[vdW-DF3-opt1] WSSe [Pmma], neutral Se self-interstitial, vs. pure elements, 24 atoms/cell (remark: doubtful: it includes the strain energy of another functional's geometry): formation energy = 2.77 eV
[SevenNet-l3i5 (machine-learned potential)] YSc4In3N8 [P2/m], neutral N vacancy (next to 3 In, 2 Sc and 1 Y), 32-atom cell, from the pure elements: formation energy = 1.89 eV
[r2SCAN meta-GGA] CrTi2ZrN4 [P4/mmm], neutral N vacancy (next to 4 Ti and 2 Zr), vs. pure elements, 32 atoms/cell: formation energy = 3.14 eV
[r2SCAN+D3(BJ)-ATM] CaMgZn2Al2 [P-3m1], neutral Ca antisite on the Mg site, vs. pure elements, 36 atoms/cell: formation energy = -0.13 eV
[optB88-vdW] Ta2W2Se7Te [Pm], neutral W vacancy (next to 4 Se and 2 Te), vs. pure elements, 24 atoms/cell (remark: doubtful: it includes the strain energy of another functional's geometry): formation energy = 2.10 eV
[DFT (PBEsol)] Ir3Ni [P-6m2], neutral Ir vacancy (next to 12 Ir), iridium-rich, 36 atoms/cell: formation energy = 1.23 eV
[r2SCAN meta-GGA] Hf6FeNi [C2/m], neutral H in an interstitial position, vs. pure elements, 32 atoms/cell: formation energy = -0.67 eV
[r2SCAN+SOC] NiAgCu5 [I4mm], neutral Ag vacancy, 35-atom cell, from the pure elements (remark: doubtful: it includes the strain energy of another functional's geometry): formation energy = 0.43 eV
[DFT-LDA] Cu2InAlS2Se2 [C2], neutral Cu vacancy (site 1 of 2), vs. pure elements, 32 atoms/cell (remark: doubtful: it includes the strain energy of another functional's geometry): formation energy = 0.82 eV
[HSE06 hybrid DFT] In3GaAs4 [Pmm2], neutral Ga vacancy, vs. pure elements, 32 atoms/cell (remark: doubtful: it includes the strain energy of another functional's geometry): formation energy = 4.36 eV
[DFT-LDA] Sc5BiTe4 [Immm], neutral Bi antisite on the Sc site (site 2 of 3), vs. pure elements, 30 atoms/cell (remark: doubtful: it includes the strain energy of another functional's geometry): formation energy = 2.45 eV
[HSE06 hybrid DFT] TaNb7As3P5 [C2], neutral P vacancy (site 3 of 3), vs. pure elements, 32 atoms/cell (remark: doubtful: it includes the strain energy of another functional's geometry): formation energy = 4.99 eV
[SevenNet-l3i5 (machine-learned potential)] In2Ga2PAs3 [Pm], neutral F in an interstitial position, vs. pure elements, 32 atoms/cell: formation energy = -2.47 eV
[r2SCAN meta-GGA] Ba2YbB2O6Cl [P21/m], neutral B vacancy (site 1 of 2), vs. pure elements, 48 atoms/cell (remark: doubtful): formation energy = 9.75 eV
[MACE-MPA-0 (machine-learned potential)] Li5IrO4 [C2/m], neutral Li vacancy (site 2 of 3), vs. pure elements, 30 atoms/cell: formation energy = 2.30 eV
[MACE-MPA-0 (machine-learned potential)] PdIn [C2/m], neutral In vacancy (next to 5 In and 6 Pd), indium-rich, 30 atoms/cell: formation energy = 1.69 eV
[PET-OMAD-S (machine-learned potential)] BaCaGeS4 [P21/m], neutral Ge antisite on the Ca site, vs. pure elements, 56 atoms/cell: formation energy = 4.12 eV
[HSE06 hybrid DFT] Hg3ZnSe4 [I-42m], neutral Se vacancy, 32-atom cell, from the pure elements (remark: doubtful: it includes the strain energy of another functional's geometry): formation energy = 1.84 eV
[r2SCAN meta-GGA] Pb2Ti4O9F2 [C2/m], neutral F vacancy, vs. pure elements, 34 atoms/cell: formation energy = 5.20 eV
[r2SCAN meta-GGA] InGa3N2As2 [P3m1], neutral In vacancy, vs. pure elements, 32 atoms/cell (remark: doubtful): formation energy = -0.92 eV
[HSE06 hybrid DFT] Ti3Nb2CN4 [I4mm], neutral C vacancy, 50-atom cell, from the pure elements (remark: doubtful: it includes the strain energy of another functional's geometry): formation energy = 0.33 eV
[AM05] Mg14NiSn [Amm2], neutral Mg vacancy (site 1 of 7), vs. pure elements, 32 atoms/cell (remark: doubtful: it includes the strain energy of another functional's geometry): formation energy = 0.91 eV
[PET-MAD-S 1.6 (machine-learned potential)] CsAuCdSe2 [C2/m], neutral Cs vacancy, vs. pure elements, 30 atoms/cell: formation energy = 3.08 eV
[r2SCAN meta-GGA] Sr3Ca2Sb3 [P63/mcm], neutral O in an interstitial position, vs. pure elements, 32 atoms/cell: formation energy = -5.38 eV